Sc2CF2 [P-3m1], sheet, 2 layers | HSE06+D3 | calculated smallest direct gap 2.409 eV
Sc5AsSe5 [C2/m] | r2SCAN meta-GGA | lattice constant a 12.18 Å | lattice constant b 5.439 Å | lattice constant c 7.673 Å | density 4.781 g/cm³ | mean distance to the nearest neighbour 2.690 Å | β of the conventional cell 108.3 °
La3Cu4Al4 [I-42m], Ni substituting for Cu, 1 in 12 | r2SCAN meta-GGA | substitution energy -0.21 eV
FeZnSnO4 [Imma], neutral Ar interstitial, 28 atoms/cell | r2SCAN meta-GGA | density of states within about 0.4 eV of the Fermi level 0.129 states/eV per atom | spin polarisation near the Fermi level -90.10 % | net spin moment of the cell 16.15 μB | largest spin moment on one atom 3.561 μB
Cs2MoOF5, (100) slab, thickness ≈ 10 Å, indexed as {110} in the underlying cubic cell, Br substituted for the outermost F | HSE06 hybrid DFT | ionization potential 6.40 eV
CaAgAsO4 [Cmcm], Mo at the As position, site fraction 1/4 | r2SCAN meta-GGA (remark: doubtful: the moment doesn't fit the electron count, so bands are partly filled on this k-mesh) | net spin moment of the cell 0.836 μB | largest spin moment on one atom 0.383 μB
double perovskite Sr2AlTaO6, Hg at the Al position, site fraction 1/4 | r2SCAN meta-GGA (remark: doubtful: two programs disagree under PBEsol) | substitution energy 11.15 eV
Ti6C5F [C2/m], N at the C position (site 2 of 3), site fraction 1/20 | BEEF-vdW (remark: doubtful: it includes the strain energy of another functional's geometry) | substitution energy -1.61 eV
SrZnGa2Sn(100) [Imm2], 6.7 Å thick | HISS | work function 4.13 eV
PtNi6 [R-3m] | PET-OMat-S (machine-learned potential) (remark: without LO-TO splitting) | highest zone-center phonon frequency 291 cm⁻¹
Pt2Bi3Te [P-3], Pd substituting for Pt (next to 6 Bi), 1 in 12 | DFT (PBEsol) (remark: doubtful) | density of states within about 0.4 eV of the Fermi level 0.461 states/eV per atom
Ca3Mg4 [P63/m], neutral interstitial Ca, 28 atoms/cell | r2SCAN meta-GGA | density of states within about 0.4 eV of the Fermi level 0.709 states/eV per atom
HfWO4(110) [I41md], 7.2 Å thick | HSE06 hybrid DFT | calculated smallest direct gap 0.756 eV
BaLa2Co [P-3m1], (11-20) surface, 8.1 Å film | r2SCAN meta-GGA | surface energy 0.66 J/m²
Pb5SnS4Se2 [P-3m1] | DFT (PBEsol) (remark: without LO-TO splitting) | highest zone-center phonon frequency 226 cm⁻¹
Mo3Se3I [R-3], neutral interstitial Mo, 28 atoms/cell | optB88-vdW (remark: doubtful: the average over energy may be far from the value at the Fermi level itself, and can even change the other way) | density of states within about 0.4 eV of the Fermi level 0.366 states/eV per atom